Simulation summary

At the DFT (r2SCAN) level, Co2CuGe3 (Pnma) (remark: the magnetic order is undecided) shows a net magnetic moment μ of 0.06 μB per atom.
According to DFT (r2SCAN), monoclinic Na$_7$In$_2$IO$_{10}$ (#12) has a net magnetic moment μ of 0.00 μB per atom.
At the r²SCAN+U level, La5Ti3O12 (P21/c) (remark: the magnetic order is undecided) shows a net magnetic moment μ of 0.05 μB per atom.
At the DFT (r2SCAN) level, SrSc2O2 (P4/mmm) shows a net magnetic moment μ of 0.00 μB per atom.
At the r²SCAN+rVV10 level, triclinic Au$_6$AlP$_3$ (#2) shows a net magnetic moment μ of 0.00 μB per atom.
At the r²SCAN+rVV10 level, KVMoO6 (Cm) shows a net magnetic moment μ of 0.00 μB per atom.
According to DFT (r2SCAN), In3Al2N5 (R3m) has a net magnetic moment μ of 0.00 μB per atom.
According to r²SCAN+U, FeScTaO5 (P21) has a net magnetic moment μ of 0.00 μB per atom.